a-InGaZnO4 (cooling rate 3 K/ps), O atom (bonded to 2 Ga and 1 Zn; 3.19 Å from the defect) at an O vacancy (charge 0; the missing O was bonded to 1 In, 1 Ga and 2 Zn; nearest metals Ga at 1.6 Å, Zn at 1.9 Å, Zn at 2.5 Å, In at 2.5 Å and Ga at 3.5 Å); DFT (r2SCAN) (remark: not checked against measurements; a learned potential made the glass; with the core hole its sign may differ); O 1s binding energy shift in the initial-state approximation, relative to the O mean in the pristine film -0.42 eV; initial-state O 1s core-level binding energy shift relative to the same atom in the defect-free structure -0.27 eV
amorphous SiO2 with 4.1 OH groups/nm², Zr atom (in C4H12N2Zr; bonded to 2 N, and to 2 O of the surface) of the adsorbed product of the step O-H* + O-Zr(NMe2)3* → (O)2Zr(NMe2)2* + HNMe2 (earlier: Zr(NMe2)4 binds at O-H and loses NMe2 as HNMe2), adsorbate coverage of 0.69 per nm²; PBEsol ΔSCF on r2SCAN+rVV10 geometries (remark: not checked against measurements; one small patch, and a learned potential made the glass; the surface is metastable, as it has a lower form; the product may have lower forms; less sure for a transition metal in a compound); core-level Zr 3d5/2 binding-energy shift (relative to Zr bonded to 4 N in gaseous Zr(NMe2)4) 1.52 eV
amorphous 1:3:6 indium-gallium-zinc oxide, O atom (bonded to 1 Ga and 2 Zn; 2.56 Å from the defect) at interstitial H (charge +1; as a hydroxyl; nearest metals Ga at 2.4 Å, Zn at 2.4 Å, Zn at 2.6 Å, Ga at 3.2 Å and Zn at 3.4 Å); DFT (r2SCAN) (remark: not checked against measurements; a learned potential made the glass; without the cell's charged background, about 0.2 eV higher per unit of positive charge; with the core hole its sign may differ); O 1s binding energy shift in the initial-state approximation, relative to the O mean in the pristine film -0.31 eV; initial-state O 1s core-level binding energy shift relative to the same atom in the defect-free structure 0.13 eV
wurtzite AlN alloyed with Gd at 16.7% of the cation sites, unstressed single-domain crystal, disorder represented by a single Al40Gd8N48 quasirandom cell; DFT (LDA) (remark: not checked against measurements); stiffness tensor element c11 306 GPa; stiffness tensor element c12 140 GPa; stiffness tensor element c13 121 GPa; stiffness tensor element c33 290 GPa; stiffness tensor element c44 88 GPa
CuAu-I ordered InGaAs2 (P-4m2), Be migration by the interstitial mechanism, an ordered alloy, path: the lowest for long-range travel within one plane, charge +2; DFT (r2SCAN) (remark: a rival form or path lies close; not checked against measurements); lowest principal value of the elastic dipole difference, saddle point minus orientation-averaged ground state (positive = expansive) -0.9 eV; ΔP2 (ΔP1 ≤ ΔP2 ≤ ΔP3), principal values of the saddle-point elastic dipole minus the orientation-averaged ground-state dipole, positive = expansive -0.6 eV; ΔP_max, largest principal elastic dipole of the transition state after subtracting the orientation-averaged ground-state dipole (positive for dilatation of the crystal) 3.1 eV
PdBr2 (C2/c); rev-vdW-DF2 (remark: has imaginary modes); minimum Br-Br distance 3.347 Å; shortest Br-Pd interatomic distance 2.459 Å; minimum Pd-Pd distance 3.296 Å
gaseous CH3C(O)CF2; ωB97M-V//ωB97X-D3(BJ) (remark: not checked against measurements); adiabatic ionisation energy 8.66 eV
SiO2 on the Si3N4 substrate, Si atom (bonded to 3 N at 1.76 to 1.80 Å and 1 Si at 2.42 Å; 1.6 Å from the defect's centre; 5.9 Å into the amorphous Si3N4 from the interface) at an N vacancy (charge +1; 4.6 Å into the amorphous Si3N4 from the interface) in a stack; PBEsol ΔSCF on HSE06 geometries (remark: atoms' shifts narrowly missed their lab check; one small model of the interface; the frozen core made Si's shifts 12% too large in test molecules); Si 2p core-level shift relative to the same atom in the defect-free structure -0.09 eV; Si 2p core-level shift in the initial-state approximation, with respect to the same atom in the absence of the defect 0.24 eV; core-hole screening contribution to the Si 2p shift with respect to the same atom in the absence of the defect -0.33 eV
F at the asymmetric 35.4° grain boundary (1 -4 1)/(-11 -4 5) (Σ27) in L12 Al3Sc, lowest arrangement found, 1.88 solute atoms per nm²; DFT (r2SCAN) (remark: the solute changed the boundary's structure); nearest-neighbor F-Sc distance (shortest) 2.05 Å; average Voronoi volume of the F solute atoms 15.0 Å^3
C2H2(ads) → 2 CH(ads) on CoAl(110) with Al/Co termination; harmonic transition-state theory on rev-vdW-DF2 (remark: this method missed its lab check on barriers); decadic logarithm of the forward rate coefficient in s⁻¹ at 200 °C -3.6; decadic logarithm of the forward rate coefficient in s⁻¹ at 300 °C -0.7; decadic logarithm of the forward rate coefficient in s⁻¹ at 400 °C 1.4; log10 of the reverse reaction rate per site in s⁻¹ at unit coverages and 300 °C 1.1; log10 of the reaction probability per gas-surface collision at 300 °C 0.0
clean Ru(0001) surface, C atom (bonded to 2 N, and to 3 Ru of the surface) of intact adsorbed 1,3-dimethylimidazol-2-ylidene, adsorbate coverage of 0.99 per nm²; r2SCAN ΔSCF on r2SCAN+rVV10 geometries (remark: its lab check passed, but had no case like this); C 1s BE (vs. EF, one-point calibration to experiment) 285.23 eV
otherwise clean GaAs(111)A-2×2, reaction C2H5* → H* + C2H4(g) (β-hydride elimination; the group's β H atom goes to a surface Ga atom that is two bonds from its site) at two bonded surface atoms (Ga-C2H5 and bare As), 1.66 nm² cell; r2SCAN+rVV10; bond distance of the new H-Ga bond in the product state 1.56 Å
polar orthorhombic HfO2 (S.G. 29, Pca21), 1.56% O site vacancies, uncompensated, +2% biaxially strained single-domain (001) film, Hf32O63 cell, axes 1 and 3 along the long axis and the fluorite-referenced polarization, respectively; r2SCAN+rVV10 (remark: not checked against measurements); d33,eff of a clamped film along the film normal -6.00 pm/V
bond scission in adsorbed CH4 yielding CH3* + H* on the Ni/Si termination of NiSi(010) (Miller indices for b < a < c); harmonic transition-state theory on optB88-vdW//rev-vdW-DF2 (remark: the same calculation in rev-vdW-DF2 missed its lab check on barriers); decadic logarithm of the forward rate coefficient in s⁻¹ at 200 °C -2.6; decadic logarithm of the forward rate coefficient in s⁻¹ at 300 °C -0.4; decadic logarithm of the forward rate coefficient in s⁻¹ at 400 °C 1.1; log10 of the reverse reaction rate per site in s⁻¹ at unit coverages and 300 °C -2.6; log10 of the reaction probability per gas-surface collision at 300 °C -11.6
gaseous ZrBr2, name: zirconium dibromide; ωB97M-V//ωB97X-D3(BJ); ground-state multiplicity 3
the third transition state in the aqueous cleavage of the Ta-O bond of TaO(OH)2-OTaO(OH)2 (a cluster model of Ta2O5) by HF, 3 further explicit waters, etchant at 1 mol/L, a path on which the metal first binds the new group; at this point: Ta-O breaks; ωB97M-V/SMD//B3LYP-D4; Wiberg bond index (WBI) for the Ta-O bond to the departing group 0.04; IAO-derived charge of the tantalum center 2.08 e; partial charge on the leaving oxygen from intrinsic atomic orbital analysis -0.82 e
Si-I, niobium interstitial (Nb_i), charge +1, spin 1, about C3v symmetry, nucleus: Nb with 10 Si at 2.44 to 2.81 Å, part of the defect and with the most spin; hybrid DFT (HSE06) (remark: transition-metal guests' couplings missed their lab check; sensitive to the k-mesh; the orbital term is left out, and may be large); dipolar ⁹³Nb hyperfine coupling T (A∥ = A_iso + 2T) -18.5 MHz
porous organosilicate glass (SiCOH) with a CH3:Si ratio of 2:3 (Si27C18O45H54 model), one H2 molecule, bottleneck geometry for a single cell: centre to nearest atom of the empty glass 2.78 Å, shortest guest–glass separation H···H 2.83 Å; transition-state theory on r2SCAN+rVV10 (remark: not checked against measurements; the glass is a bond-switching model; may be far too high, as there is hardly a barrier; a lower path may be missing; uncertain by an order of magnitude or more; a real film may be far more permeable); decimal logarithm of the permeability P (mol m⁻¹ s⁻¹ Pa⁻¹) of that simulation cell in the dilute-gas limit at 25 °C -11.3; decimal logarithm of the permeability P (mol m⁻¹ s⁻¹ Pa⁻¹) of that simulation cell in the dilute-gas limit at 200 °C -11.3; decimal logarithm of the permeability P (mol m⁻¹ s⁻¹ Pa⁻¹) of that simulation cell in the dilute-gas limit at 400 °C -11.1
GaN (P63mc) with Te on 2.08% of the N sites (9.2×10²⁰ cm⁻³), periodic array of neutral dopants, at the undoped r2SCAN lattice, site symmetry 3m; DFT (r2SCAN) (remark: not checked against measurements); mean NN distance dNN of Te 2.434 Å; length of the shortest bond to tellurium 2.429 Å; longest bond length around Te 2.450 Å; Te displacement from the substitutional site 0.06 Å; average first-shell distance around the replaced atom in the undoped lattice 1.948 Å
bare Cu2O(111) surface, ordered monolayer of the thiol C7H8S (R-SH → RS* + H*, R = benzyl, H* on a surface anion), coverage 4.84 molecules nm⁻², 3 per surface cell; rev-vdW-DF2 (remark: this kind of calculation missed its lab check; such changes were mostly too negative; a non-stoichiometric surface may be more stable; the molecules pull a cation off the surface, and may etch it); WF shift vs. uncoated substrate (flat-band vacuum-level step) -1.53 eV
initially bare Si0.5Ge0.5(100), with buckled dimers (p(2×2)), after adsorbing 8.2 F per nm², 1.23 nm² cell; r2SCAN+rVV10 (remark: a rebuilt layer, which a real surface needn't reach; one random arrangement of the alloy); pre-modification mean Bader charge, lifted surface Si bonded to 3 added F 0.03 e; mean Bader charge after the modification, lifted surface Si bonded to 3 F of the added atoms 2.62 e
B3 AlP, oxygen on the phosphorus site (O_P), q = -1, O displaced from the lattice site after relaxation; DFT (PBEsol); d(O–Al) for the 2 closest Al neighboring O or its starting site 1.84 Å; O–Al bond-stretching force constant k (2 closest Al among the neighbours of O and of its original site) 7.8 eV/Å²; distance r(O–Al) to the 3rd nearest of the Al atoms adjacent to O or to its site before relaxation 1.98 Å; stretching constant k(O–Al) for the 3rd nearest Al among atoms neighboring O or its starting site 1.8 eV/Å²; 4th shortest O···Al contact distance among Al atoms adjacent to O or to its initial position 3.01 Å; k_stretch(O–Al) for the 4th closest Al to O among those adjacent to it or to its initial site 0.6 eV/Å²
gaseous CHBr3⁺, doublet, rearranged, cation of: tribromomethane; ωB97X-D3(BJ); least positive Hirshfeld spin population of any bromine atom 0.00; most positive spin population of an individual bromine atom from Hirshfeld analysis 0.49
brookite TiO2 with 2 Al for Ti and 2 Cl for O in 8 formula units, most stable of the configurations tested, unstressed, P21 space group; HSE06 on r2SCAN+rVV10 geometries (remark: not checked against measurements; the brookite cell's phonons weren't tested); theoretical bandgap 3.53 eV
H atom transfer from adsorbed PH3 to the Al-terminated RuAl(100) surface, leaving PH2*; r2SCAN+rVV10//rev-vdW-DF2 (remark: the same calculation in rev-vdW-DF2 missed its lab check; further bonds break past the saddle); ETS − EIS, with the adsorbed reactant as initial state 0.76 eV; saddle-point energy with respect to the gaseous reactant -0.03 eV
a-SrTiO3, reaction Ti-O + H2O → Ti-OH + H-O of one molecule with one Ti-O bond, for cleavage of one typical 1.78 Å bond between the Ti under attack (bound to 4 O) and the departing O (bound to 1 Ti and 3 Sr, at 99°, 108° and 133° to that bond); transition-state theory on r2SCAN+rVV10 (remark: not checked against measurements; a learned potential made the glass; other bonds change too; may be several orders of magnitude too high; the search is unsure in glasses with a metal; the attacked bond doesn't fully break; no tunnelling or back reaction); log10(r/s⁻¹) for the per-bond rate r at 25 °C and an equilibrium gas pressure of 1 bar -6.8
hydrolysis of the Si–O bond of SiF3-OGe(OH)3 (a cluster model of SiGe oxide) in aqueous solution, associative pathway in pure water, 3 extra explicit H2O; ωB97M-V/C-PCM//B3LYP-D4 (remark: this method missed its lab check; the change with temperature is unreliable); log10 of the per-bond transition state theory rate in s⁻¹ at 80 °C in pure H2O 6.5; log10 of the per-bond transition state theory rate in s⁻¹ at 160 °C in pure H2O 5.9
a-In-Zn-O (cation ratio In:Zn = 2:1), O atom (bonded to 4 In; 2.44 Å from the defect) at an O vacancy holding two H (charge 0; as two H on metals; the missing O was bonded to 4 In; nearest metals In at 2.1 Å, In at 2.2 Å, In at 2.7 Å, In at 3.0 Å and In at 3.5 Å); HSE06 on r2SCAN geometries (remark: such values missed their lab check; a learned potential made the glass; the structure isn't a minimum in HSE06); ¹⁷O QCC (C_Q) -2.22 MHz
MgCl2 (bulk) (R-3m), etch reaction MgCl2(s) + CH4(g) → MgCl(CH3)(g) + HCl(g); HSE06-D3(BJ)//r2SCAN+rVV10 (remark: only r2SCAN+rVV10 has a lab check's verdict); overall reaction energy, normalized per atom removed 4.96 eV
O⁻ production by DEA to gas-phase POBr3 with PBr3 as the neutral fragment; B2GP-PLYP-D3(BJ)//ωB97X-D3(BJ) (remark: not checked against measurements); reaction threshold energy from thermochemistry at 0 K 3.68 eV
ScF3(100) at its fivefold site, reaction ScI2* + F* + SiI4(g) → ScI3* + SiFI3(g) at a top Sc atom (originally bonded to 5 F), 1.62 nm² cell; ωB97M-V//r2SCAN+rVV10 (remark: not checked against measurements; a state may be metastable); ligand uptake energy (negative = exothermic) 0.68 eV
HfO2(-111) (monoclinic, hydroxylated, 2.3 terminal OH nm⁻² + 2.3 bridging OH nm⁻²), surface O atom (bonded to H and Hf, and to Zr of the adsorbate; level with the adsorbate-free surface's top heavy atom) beside intact adsorbed Zr(NMe2)4, adsorbate coverage of 0.76 per nm²; HSE06 ΔSCF on r2SCAN+rVV10 geometries (remark: its lab check passed, but had no case like this; at best metastable, as a reacted form is lower); O 1s XPS binding energy referred to the vacuum level of the surface before adsorption and calibrated to a single measured peak 536.88 eV; oxygen 1s core-electron binding energy shift (ΔCEBE) from the same level in the substrate 1.69 eV